Computed values

α-cristobalite SiO2(101) with 4.9 single silanols per nm², band of the C-C stretch of CH bonded to two C and Hf (the lower in wavenumber of 2 such; one mode per cell) at the reacting site before the step O-Hf(C5H5)(NMe2)(OH)* + H2O → O-Hf(C5H5)(OH)2* + HNMe2 (earlier: HfCp(NMe2)3 binds at O-H and loses NMe2 as HNMe2, then H2O replaces the grafted group's NMe2 with OH, releasing HNMe2), 1.6 nm² cell by PBEsol (remark: not checked against measurements) → IR band intensity per simulation cell (electric field along the surface normal) 0.2 km/mol